Relaxed structures from a DFT study of Mo on Al's site near the interface of amorphous Al2O3 on amorphous InGa3Zn2O8

They can include metastable forms and reference structures, such as a clean host or a free molecule. Learned potentials proposed many of the starting structures, and made any amorphous part.

A periodic cell (Al103Ga60In20MoO316Zn40, charge +2, net moment 1 μB), relaxed in HSE06:
540
Lattice="11 11 0 -11 11 0 0 0 25.3497" pbc="T T T"
O -3.134 9.361 0.212
O 7.858 9.37 0.218
Ga -2.62 14.955 0.227
Ga -2.677 3.923 0.263
O 0.265 9.892 0.276
O 0.283 20.926 0.283
In 2.538 3.895 0.404
In 2.519 14.911 0.418
Zn 7.478 11.295 0.63
O -5.41 7.204 0.656
O 5.607 7.195 0.687
Zn -3.467 11.3 0.701
Zn -7.387 11.681 0.691
Zn 3.571 11.688 0.671
Ga -1.422 9.079 0.924
Ga -5.457 16.24 0.937
Ga 5.534 16.256 0.942
Ga -1.418 20.103 0.924
Ga 3.437 7.336 0.977
Ga 3.454 18.354 0.969
O -2.058 5.492 1.104
O 3.686 5.468 1.111
O -2.04 16.507 1.138
O 3.683 16.481 1.115
In -0.022 6.196 1.236
O 1.511 7.718 1.171
O -5.194 14.183 1.199
O 5.809 14.208 1.195
In -0.013 17.205 1.228
O 1.525 18.731 1.166
O -1.997 2.863 1.613
O -2.024 13.87 1.602
Zn -0.053 2.896 1.683
O -7.712 10.119 1.749
O 3.274 10.124 1.738
O 0.333 11.991 1.733
O -8.012 13.309 1.678
O 2.971 13.311 1.67
Zn -0.075 13.881 1.657
O 0.362 1.015 1.759
Zn -9.556 9.691 1.893
Zn 1.433 9.692 1.884
O -2.025 10.534 2.141
O 8.985 10.551 2.132
O -4.724 11.349 2.194
O 6.285 11.366 2.175
O 0.749 4.503 2.344
O -1.127 7.787 2.323
O 0.756 15.484 2.324
O -1.121 18.81 2.317
Ga -4.952 13.094 2.618
Ga 6.05 13.106 2.608
Zn -2.708 6.401 2.747
O -7.056 7.82 2.749
O 3.936 7.822 2.738
O -5.006 5.534 2.772
O -5.009 16.519 2.769
Zn -2.687 17.423 2.764
O -3.75 8.002 3.082
O 7.251 8.011 3.081
Ga -0.715 11.383 3.129
Ga 10.284 11.392 3.131
Zn -2.294 3.65 3.306
Ga -5.382 7.302 3.341
Ga 5.619 7.296 3.298
Zn -2.333 14.677 3.281
Ga 3.852 9.895 3.445
In 7.293 10.019 3.441
Ga -7.14 9.882 3.457
In -3.711 10.005 3.468
Ga -8.17 13.021 3.458
Ga 2.827 13.029 3.453
O 0.366 9.837 3.588
O 0.374 20.849 3.59
O 4.655 13.555 3.846
O 0.956 6.745 3.901
O -3.723 13.438 3.949
O 7.276 13.448 3.945
O -6.344 13.546 3.859
Zn -6.218 15.579 3.892
Zn 4.776 15.592 3.893
O 0.945 17.737 3.868
Ga -0.296 8.082 3.963
Ga -0.291 19.089 3.951
Ga 1.268 4.84 4.077
O -8.116 11.362 4.146
O 2.867 11.368 4.134
Ga 1.261 15.829 4.063
O -1.003 1.851 4.282
O -2.299 5.243 4.293
Zn 2.816 7.147 4.276
O -0.999 12.824 4.285
O -2.313 16.245 4.303
Zn 2.797 18.141 4.274
O -5.573 9.741 4.391
O 5.426 9.771 4.369
O 1.76 2.964 4.571
O 1.758 13.967 4.568
O 3.111 5.217 4.663
O 3.103 16.221 4.655
O 8.619 10.68 4.94
O -8.038 8.912 5.011
O 2.963 8.926 5.002
O -2.392 10.665 4.961
O 5.143 7.225 5.125
Zn -9.395 10.332 5.103
Zn 1.598 10.335 5.103
O -5.842 7.208 5.162
Ga -2.694 12.512 5.218
Ga 8.302 12.519 5.217
Ga 5.48 13.465 5.548
O -0.961 8.022 5.647
Ga -5.517 13.457 5.561
O -5.097 15.262 5.612
O 5.905 15.271 5.609
O -0.967 19.029 5.625
O 0.533 4.708 5.82
Zn -0.305 13.919 5.848
O 0.516 15.708 5.804
Zn -0.297 2.925 5.854
Ga 4.624 8.858 5.936
Ga -6.386 8.835 5.962
O -4.356 12.165 6.137
O 6.644 12.176 6.125
In -3.195 4.987 6.187
In -3.195 15.979 6.204
Zn 4.813 5.865 6.389
Zn 4.8 16.851 6.426
O -2.244 2.864 6.505
In 2.454 3.867 6.494
O -2.248 13.857 6.499
In 2.43 14.873 6.504
Zn -0.25 6.336 6.593
Zn -0.264 17.339 6.577
In -1.897 9.566 6.707
In 9.102 9.571 6.682
O 0.595 10.293 6.7
O -6.953 13.44 6.739
O 4.044 13.455 6.722
O 0.605 21.31 6.7
O -6.46 10.422 6.989
O 4.542 10.443 6.968
O -3.912 9.163 7.25
O 7.091 9.18 7.222
O 0.961 2.491 7.447
Ga -4.692 10.812 7.378
Ga 6.306 10.824 7.369
O 0.946 13.482 7.436
O -1.819 5.716 7.464
O 1.302 7.054 7.546
O -1.823 16.732 7.472
O 1.31 18.072 7.469
O -4.696 17.011 7.641
O 3.639 5.081 7.725
O -4.692 5.982 7.673
O 4.229 8.047 7.744
Zn -9.467 11.627 7.72
Zn 1.505 11.623 7.73
O 3.607 16.087 7.738
O -6.78 8.023 7.771
Ga 0.856 8.764 7.792
Ga 0.857 19.766 7.775
O -2.164 11.255 8.086
O 8.85 11.273 8.072
Ga 4.431 12.921 8.428
O -0.887 8.884 8.495
Ga -6.564 12.915 8.45
In -2.978 13.207 8.477
In 8.031 13.225 8.474
O -0.895 19.858 8.451
Ga 3.865 9.78 8.635
Zn 2.918 6.724 8.665
In 6.178 7.821 8.75
Ga -7.134 9.754 8.652
O -4.893 12.146 8.713
O 6.115 12.169 8.693
Zn 2.845 17.69 8.686
In -4.837 7.809 8.778
O -8.948 9.481 8.931
O 2.058 9.491 8.925
O -7.863 11.726 8.869
O 3.138 11.731 8.854
Ga -5.579 15.825 8.918
O -3.908 14.977 9.042
Ga 5.446 15.819 8.966
O -3.872 3.979 9.122
Ga 0.365 2.722 9.203
Zn -2.258 5.167 9.233
Ga 0.345 13.727 9.201
Zn -2.233 16.102 9.229
O -1.372 14.204 9.537
O -1.34 3.227 9.583
O 5.473 9.691 9.61
O 4.474 14.288 9.647
O 0.248 0.87 9.704
O -5.544 9.673 9.653
O 0.243 11.865 9.69
O -6.54 14.287 9.666
Ga -1.416 10.935 9.787
Ga 9.586 10.939 9.764
O 1.58 14.929 9.846
O 1.575 3.922 9.911
O 4.831 6.295 9.932
Ga -1.5 7.929 9.928
Ga -1.516 18.882 9.869
O -6.12 6.285 9.986
O -3.209 7.294 9.953
O -3.236 18.299 9.961
Zn -9.073 11.023 10.327
Zn 1.922 11.042 10.331
O -0.92 6.257 10.367
O -0.944 17.223 10.357
Zn 6.283 11.233 10.541
Zn -4.717 11.232 10.569
O -2.794 11.996 10.575
O 8.212 12.008 10.563
O 2.106 17.876 10.627
O 2.199 6.931 10.699
Ga 3.061 14.329 10.818
Ga 3.074 3.315 10.861
O -1.228 20.462 10.942
O -1.228 9.476 11.013
In 0.777 5.475 11.131
In 0.709 16.367 11.184
O 2.976 9.817 11.338
O -8.063 9.796 11.372
O -8.575 12.711 11.541
O 2.437 12.73 11.516
In -1.898 2.63 11.63
Zn -3.197 6.369 11.729
Ga 4.362 6.399 11.717
In -1.854 13.569 11.688
Zn -3.213 17.282 11.721
Ga 4.411 17.347 11.772
Ga 2.176 19.25 11.873
Ga 2.196 8.332 11.953
O 5.314 12.006 12.046
O 3.526 15.652 12.032
O -0.041 3.693 12.14
O -2.844 4.482 12.116
O 3.521 4.666 12.06
O -5.679 11.99 12.105
O -0.037 14.512 12.069
O -2.824 15.43 12.14
O -4.953 6.906 12.442
O 6.024 6.897 12.394
Zn 3.664 11.166 12.524
Zn -7.282 11.06 12.578
O -0.701 1.189 12.784
Ga 1.115 1.376 12.824
O -0.705 12.012 12.832
Ga 1.066 12.501 12.8
Ga -1.173 20.04 12.761
Ga -1.174 9.122 12.871
O -2.542 18.827 12.932
O 0.596 19.287 12.949
O 3.505 7.505 13.002
O -2.526 7.85 12.991
O 0.613 8.331 13.023
O 3.465 18.459 12.985
O 0.643 5.707 13.315
O 0.692 16.602 13.283
Ga -4.779 12.799 13.45
Ga 6.139 12.842 13.402
Ga 6.711 8.238 13.503
O 1.982 11.034 13.531
Ga -4.288 8.23 13.586
O -8.998 10.989 13.607
O -2.945 13.065 13.629
O 7.99 13.166 13.593
O 5.882 14.651 13.631
Al -3.387 4.15 13.743
O -4.962 14.615 13.732
Zn -6.771 15.175 13.744
O -4.468 10.021 13.841
O 6.566 10.038 13.767
Al 0.144 15.03 13.829
Al -3.15 15.078 13.838
Zn 3.995 15.112 13.783
O 1.46 2.738 14.01
Mo 0.08 4.05 13.988
O 1.373 13.769 14.038
Al 0.714 18.03 14.235
O 9.707 10.06 14.299
Al 0.73 7.145 14.364
O -1.298 9.996 14.484
Ga 9.359 11.958 14.489
O -1.607 4.169 14.602
Ga -1.549 11.923 14.602
O -1.462 15.001 14.593
O -3.587 5.611 14.785
Al -7.284 7.497 14.822
Al 3.818 7.558 14.816
O -3.473 16.612 14.79
O 4.273 5.735 15.007
O 4.156 16.7 15.014
O -5.261 7.606 15.132
O 5.818 7.636 15.101
O 3.455 9.334 15.12
O 5.515 12.358 15.12
O -7.619 9.274 15.16
Al 2.058 10.465 15.17
O -5.454 12.343 15.169
O -0.683 18.294 15.235
O 2.164 6.863 15.275
Al -8.961 10.455 15.272
Al 6.472 10.832 15.303
O 2.066 17.822 15.29
O -0.682 7.236 15.381
Al -4.515 10.813 15.387
O 3.396 3.45 15.527
O 3.282 14.422 15.535
O -0.548 2.122 15.62
Al -5.06 16.822 15.645
O 1.047 4.384 15.704
Al -5.19 5.803 15.659
Al 1.712 2.616 15.844
Al -2.288 6.48 15.752
Al 1.492 13.501 15.823
Al -2.215 17.504 15.752
Al -1.042 20.015 15.752
Al 2.705 5.222 15.853
O -2.919 11.356 15.945
O 8.078 11.371 15.885
O -0.427 12.899 15.884
O 0.819 15.285 15.864
Al 2.503 16.135 15.874
Al -1.045 8.976 15.998
O 0.73 9.593 16.019
O -2.744 8.195 16.112
O -8.709 11.997 16.09
O 2.324 11.951 16.063
O -2.662 19.262 16.105
O 0.608 20.705 16.086
Al -6.107 13.701 16.204
Al 4.78 13.681 16.188
Al -1.117 14.571 16.38
Al -1.418 3.434 16.509
O 5.8 9.807 16.533
O 5.779 15.137 16.485
O -5.12 15.159 16.515
O -5.251 9.777 16.58
Al -4.406 8.193 16.793
Al 6.674 8.248 16.773
Al -6.909 9.309 16.818
Al 4.139 9.368 16.782
O -2.045 5.112 16.906
O -1.93 16.187 16.93
O 4.137 7.65 17.029
O 7.966 13.808 16.995
O -2.828 13.868 16.966
O -6.887 7.598 17.068
O -4.277 6.342 17.2
O -4.194 17.41 17.168
Al -3.739 4.424 17.413
Al -3.583 15.419 17.376
Al 7.979 12.128 17.511
Al -2.959 12.209 17.502
O 2.716 5.336 17.604
O -8.127 10.197 17.592
O 2.936 10.185 17.641
O 2.628 16.281 17.615
O 4.391 12.92 17.685
O -6.627 12.959 17.685
O 1.595 2.681 17.754
Al 1.2 9.604 17.761
O 1.624 13.568 17.776
Al 1.121 20.623 17.842
Al -8.249 12.015 17.949
Al 2.751 12.019 17.927
O -0.738 9.101 18.067
O -0.757 3.396 18.187
Al 2.974 7.013 18.174
O 1.474 7.932 18.236
O -0.579 14.486 18.206
Al 2.913 17.944 18.171
O 1.484 18.951 18.237
O -0.658 20.14 18.323
Al 1.428 4.393 18.428
O -4.383 11.607 18.351
O 6.591 11.552 18.383
O 9.46 11.81 18.434
Al 1.27 15.328 18.382
O 0.212 5.654 18.536
O -4.076 8.494 18.517
O 6.956 8.539 18.506
O -1.535 11.829 18.473
Al 0.016 12.81 18.532
Al -0.008 1.838 18.594
O 0.968 11.198 18.568
O -9.997 11.293 18.592
O 0.226 16.741 18.641
Al -0.152 7.383 18.945
Al -1.455 5.01 18.956
Al -3.663 6.801 18.978
O -1.902 6.816 19.041
Al -1.428 16.069 18.981
Al -3.645 17.836 18.96
Al -0.157 18.454 19.011
O -3.42 4.761 19.115
O -3.39 15.784 19.092
O -1.906 17.86 19.1
Al -5.768 12.53 19.223
Al 5.21 12.522 19.247
Al -1.421 10.263 19.32
Al 9.553 10.297 19.414
Al -4.544 10.011 19.473
Al 6.448 10.001 19.505
O 4.752 9.33 19.593
O -6.255 9.357 19.57
O -7.525 11.923 19.676
O 3.434 11.926 19.679
O 3.549 6.793 19.797
O 3.546 17.773 19.787
O 2.036 4.276 20.122
O -4.962 6.407 20.121
O 6.047 6.429 20.091
O -4.942 13.895 20.142
O 1.976 15.242 20.094
O -2.906 10.129 20.204
O 0.57 12.894 20.242
O 6.061 13.85 20.182
O 0.59 1.966 20.263
O 8.062 10.193 20.267
Al 1.1 11.147 20.462
Al -9.909 11.203 20.506
Al -4.752 15.688 20.532
Al -6.03 7.828 20.576
Al 4.995 7.837 20.609
O 2.192 9.722 20.592
O -8.851 9.759 20.582
O -5.207 11.443 20.635
O 5.713 11.414 20.643
Al 6.202 15.649 20.565
O -1.1 4.704 20.677
O 0.286 7.432 20.666
O -0.439 10.293 20.748
Al -7.154 10.437 20.683
Al 3.873 10.464 20.679
O -1.121 15.704 20.701
O 0.269 18.507 20.725
O -0.477 21.447 20.834
Al 3.077 5.53 20.901
Al 3.028 16.488 20.853
Al 1.445 3.048 21.289
Al 1.39 14.022 21.256
O 4.49 4.6 21.417
O -4.651 8.695 21.412
O 6.375 8.682 21.438
O 4.447 15.569 21.401
Al 1.822 8.151 21.536
Al -4.321 12.795 21.482
Al 1.795 19.176 21.55
Al 0.154 5.805 21.578
Al 6.675 12.705 21.564
Al 0.142 16.83 21.566
O -7.317 8.264 21.845
O 3.7 8.198 21.875
Al -3.272 9.597 21.858
Al 7.701 9.657 21.922
O -3.729 4.887 22.04
O 1.904 6.267 21.976
O -2.65 13.348 21.971
O 8.352 13.384 21.953
O -3.72 15.877 22.035
O 1.903 17.273 21.951
Al -2.059 4.228 22.109
Al -2.043 15.204 22.151
O 1.086 11.399 22.258
O -9.875 11.471 22.29
O 2.759 13.436 22.269
O -8.188 13.466 22.277
O 0.537 4.007 22.41
O 0.514 14.995 22.402
O -6.997 10.938 22.479
O 3.969 10.917 22.5
Al -0.28 10.172 22.572
Al -0.286 21.258 22.631
O -1.807 9.033 22.686
Al -6.735 14.385 22.679
Al 4.209 14.361 22.671
O -1.143 5.965 22.814
O -3.786 11.109 22.823
O 7.104 11.158 22.794
O -1.12 17.057 22.789
O -1.815 20.125 22.751
O -5.269 13.424 22.854
O 5.702 13.451 22.867
O 0.898 8.819 23.027
Al 2.546 11.811 23.045
O 0.904 19.89 23.045
Al -8.4 11.841 23.067
O -5.923 6.436 23.342
Al -4.367 5.787 23.429
O 5.104 6.415 23.396
Al -4.33 16.779 23.439
Al -1.672 7.46 23.541
Al -6.719 7.947 23.451
Al 4.292 7.92 23.482
Al -5.521 10.836 23.493
Al 5.443 10.826 23.513
Al -2.459 12.369 23.462
Al -1.659 18.514 23.539
Al 8.742 12.728 23.564
O -1.662 3.603 23.926
O -0.97 11.464 23.858
O 10.075 11.585 23.912
O -1.677 14.77 23.94
O -3.355 7.134 23.991
O -3.337 18.14 24.003
Al 0.106 3.983 24.079
O 5.486 9.146 24.09
O -5.504 9.157 24.061
Al 0.088 14.972 24.072
O -6.858 14.486 24.431
O 4.101 14.484 24.429
O 2.964 8.036 24.63
O -8.03 8.059 24.62
O 2.135 11.545 24.696
O -8.823 11.569 24.714
O -4.303 4.623 24.82
Al 1.126 8.395 24.776
Al -5.211 13.578 24.781
Al 5.75 13.591 24.77
O -4.289 15.604 24.83
Al 1.133 19.428 24.78
O -5.813 11.851 24.902
O 5.182 11.854 24.925
O -3.407 12.896 24.866
O 7.575 12.962 24.885
O 0.969 5.175 25.01
O -0.661 7.703 24.975
Al -4.349 8.21 25.027
Al 6.656 8.199 25.041
O 0.969 16.156 25.01
O -0.651 18.739 24.985
O 0.615 2.629 25.091
O 0.55 13.593 25.067
Al 0.429 11.751 25.22
Al 0.478 0.779 25.255
